Calculations on tantalum ruthenium selenide (TaRuSe$_{4}$) (No. 31) with r2SCAN+rVV10 yield a density of states at the Fermi level of 0.23 per eV per atom.

Calculations on the Mg-Ag-Au compound Mg$_{3}$AgAu$_{6}$ (No. 11) with r²SCAN yield a calculated band gap of 0.00 eV.

With HSE, we obtain for Cs2PbO2 (P-1) a calculated band gap of 2.70 eV.

With r²SCAN, we obtain for the Ta-Nb-W compound Ta$_{4}$Nb$_{3}$W (No. 123) a nearest-neighbour bond length d(Ta–W) of 2.80 Å and a nearest-neighbour bond length d(Ta–Nb) of 2.85 Å.